DFT results

Calculations on Bi incorporated on the Te sublattice (Bi$_{\mathrm{Te}}$) in RbScTe$_2$ (R-3m, no. 166) (1 in 14) with r2SCAN+D3(BJ)-ATM (remark: doubtful: the k-mesh, or the interpolation on it, may be too coarse) yield a substitutional energy of 2.48 eV.

With GAM, we obtain for As substituting for Se in CdHgSe2 (I-42d) (1 in 16) a substitutional energy of 1.58 eV.

With PET-OMat-S (machine-learned potential), we obtain for Be incorporated on the Mn sublattice (Be$_{\mathrm{Mn}}$) in MnCo$_2$Ge (Fm-3m, no. 225) (1 in 8) a substitutional energy of 0.03 eV.

Calculations on Se incorporated on the As sublattice (Se$_{\mathrm{As}}$) in chalcopyrite BeGeAs$_2$ (1 in 20) with MS0 (remark: doubtful: it includes the strain energy of another functional's geometry) yield a substitutional energy of 0.79 eV.

Calculations on Li substituting for Cu in CuAuF5 (C2/c) (1 in 4) with DFT-HSE06 (remark: doubtful: it includes the strain energy of another functional's geometry) yield a substitutional energy of 0.22 eV.

With DFT-r2SCAN, we obtain for C incorporated on the N sublattice (C$_{\mathrm{N}}$) (site 1 of 3) in Zr$_6$N$_5$ (C2/m, no. 12) (1 in 15) a substitutional energy of 1.26 eV.

With mBEEF, we obtain for Cd incorporated on the Cu sublattice (Cd$_{\mathrm{Cu}}$) (site 2 of 2) in KCu$_2$NbSe$_4$ (Pm, no. 6) (1 in 8) (remark: doubtful: it includes the strain energy of another functional's geometry) a substitutional energy of 1.06 eV.

Calculations on In substituting for Nb in rhombohedral KNbO3 (R3m) (1 in 7) with AM05 (remark: doubtful: it includes the strain energy of another functional's geometry) yield a substitutional energy of 7.79 eV.